[DFT (PBEsol)] Pt2GeCO2 (Pc), (010) face, 10.8 Å slab: ionization potential = 6.19 eV
[r²SCAN+D3(BJ)-ATM] zinc orthotellurate (R3), neutral Zn monovacancy (V_Zn) (site 1 of 3), calculated in a cell of 40 atoms: net spin moment of the cell = 2 μB, largest spin moment on one atom = 0.243 μB
[DFT (r2SCAN)] TaWMo2 (Cmm2): volume = 16.2 Å³ per atom
[HSE06@PBE] zinc-blende Si0.5Ge0.5 (F-43m), (110) face, H-terminated 4.0 Å slab: electron affinity = 2.56 eV
[PBE+D3(BJ)] ordered Si0.5Ge2.5N4 (Cc), N-site C (C_N) (site 6 of 8), 1 of 16 replaced (remark: doubtful: it includes the strain energy of another functional's geometry): substitution energy = 3.01 eV
[r²SCAN+SOC] ordered Hf0.5Ti0.5Si (Pmn21), Si-site Al (Al_Si) (next to 3 Hf, 2 Si and 4 Ti), 1 of 16 replaced (remark: doubtful: it includes the strain energy of another functional's geometry): substitution energy = 0.74 eV
[DFT (r2SCAN)] TaVN (P4/nmm), (100) face, 7.6 Å slab (remark: doubtful: it includes the strain energy of another functional's geometry): surface energy = 3.27 J/m²
[DFT (PBE)] ilmenite nickel titanate (R-3), (0001) face, 13.8 Å slab: largest spin moment on one atom = 1.517 μB
[hybrid DFT (HSE06)] cubic perovskite cesium calcium chloride: calculated band gap = 6.66 eV
[DFT (r2SCAN)] Al2InGaTe4 (I222): energy of formation = -0.26 eV per atom
[PBE+D3(BJ)] corundum-type In2O3 (R-3c), (0001) surface, 12.3 Å film (remark: doubtful: it includes the strain energy of another functional's geometry): surface energy = 1.39 J/m²
[DFT (PBEsol)] rutile VO2 (P42/mnm), (100) surface, 6.8 Å film: density of states within about 0.2 eV of the Fermi level = 0.421 states/eV per atom, spin polarisation near the Fermi level = 81.44 %, largest spin moment on one atom = 1.418 μB